Task: estimate the DFT (r2SCAN) result for the (111) face of B2DyIr2 (space group #70) (Dy termination above B).
Answer: surface energy 1.69 J/m2

Q: What does hybrid DFT (HSE06) give for the (0001) face of 4H-germanium (Ge termination above Ge, pattern: 2 of 2 that end so, from the bulk band edges)?
A: The electron affinity is 4.26 eV.
In experiments on Ge (Fd-3m), the electron affinity is 4.2 eV.

Q: What does r²SCAN with HSE06 band edges give for Ni on Al's site in La3BeAlS7 (space group P63)?
A: The zero phonon line (hole capture at charge -3) is 2.02 eV, the relaxation energy (hole capture at charge -3) is 0.66 eV, the emission peak if radiative (hole capture at charge -3) is 1.36 eV and the emission width at 300 K (hole capture at charge -3) is 0.45 eV.

Task: estimate the hybrid DFT (HSE06) result for interstitial N in aluminum nitride (space group #225).
Answer: transition level above valence band (+1/0) 1.25 eV, transition level below conduction band (+1/0) 4.80 eV, transition level above valence band (0/-1) 1.76 eV and transition level below conduction band (0/-1) 4.29 eV

Q: What does r²SCAN+rVV10 give for ZrF (space group R-3m)?
A: The exfoliation energy is 20.0 meV/Å², the exfoliation energy is 46 meV/atom, the exfoliation energy from a better stacking is 26.5 meV/Å², the layer states at Fermi level is 0.25 per eV per atom and the layer band overlap is 0.33 eV.

Q: What does DFT (r2SCAN) give for the (111) surface of Co3FeS4 (space group P-43m) (ending in Fe over 4 S)?
A: The work function is 4.70 eV.

Task: estimate the hybrid DFT (HSE06) result for a vacant B site in BS3Tl3 (space group #11).
Answer: transition level above valence band (+1/-1) 0.91 eV, transition level below conduction band (+1/-1) 0.84 eV, transition level above valence band (-1/-3) 1.26 eV and transition level below conduction band (-1/-3) 0.50 eV

Q: What does DFT (r2SCAN) give for the (0001) face of Ge3PrV (space group #194) (PrGe3 termination above V)?
A: The work function is 3.70 eV.